First-principles data

Crystal & Case & Theory & Remark & Thermochemical threshold energy at 0 K [eV] \\
\hline
the gas-phase dissociative electron attachment e⁻ + HMe-amd → Me-amd⁻ + H & parent molecule: N,N'-dimethylacetamidine & ωB97M-V//ωB97X-D3(BJ) & not checked against measurements & 2.35 \\